Simulation summary

Task: estimate the dielectric-dependent r2SCAN hybrid on r2SCAN geometries result for P on As's site at the Ga core of the Lomer edge dislocation in GaAs (F-43m) (Burgers vector 1/2⟨110⟩, line along ⟨110⟩, glide plane (001), core structure: 5/7 ring, one defect per 16.0 Å of line) (remark: the same calculation in r2SCAN missed its lab check in Si; the crystal between the cell's cores is strongly sheared).
Answer: binding energy to the dislocation (positive if they attract, charge 0) 0.21 eV

Task: estimate the HSE06 on r2SCAN geometries result for Fe_Si at the Si core of the 90° Shockley partial dislocation in SiC (F4̄3m) (Burgers vector 1/6⟨112⟩, line along ⟨110⟩, glide plane (111), core structure: glide set, with the double-period reconstruction, one defect per 12.3 Å of line) (remark: the same calculation in r2SCAN missed its lab check in Si).
Answer: binding energy to the dislocation (positive if they attract, Fermi level 0.64 eV above the valence band) 2.54 eV and binding energy to the dislocation (positive if they attract, Fermi level 2.23 eV above the valence band) 0.99 eV